DFT results

With PBEsol, we obtain for Ag3AuInSn (P3m1) a near-Fermi-level density of states (DOS, window half-width ≈ 0.2 eV) of 0.342 states/eV per atom, a ħω_p (directional average) of 6.834 eV, a Drude plasma frequency for light polarized in the basal plane of 7.089 eV, a bare c-axis plasma frequency ωp,c of 6.293 eV, a direction-averaged resistivity scaling figure of merit (ρ0λ) of 10.88 10⁻¹⁶ Ω m² and a ρ0λ within the basal plane of 10.23 10⁻¹⁶ Ω m².
Calculations on Zr2CN (P63/mmc) (lattice parameters set to Nb2CN values) with PBEsol yield a phonon resistivity ρph perpendicular to c at T = 300 K of 28.64 micro-ohm cm, a 300 K lattice-scattering resistivity along c of 28.25 micro-ohm cm, an EPC constant λ of 0.639 and a 300 K electron mean free path of 4.482 nm.
With DD-r2SCANH+SOC, we obtain for LaSc3InN5 (Imm2) (on the lattice of YSc3InN5) a calculated VBM–CBM gap of 1.07 eV.
With rev-vdW-DF2, we obtain for Nb2Ti2C3 (R3m) a calculated VBM–CBM gap of 0.00 eV.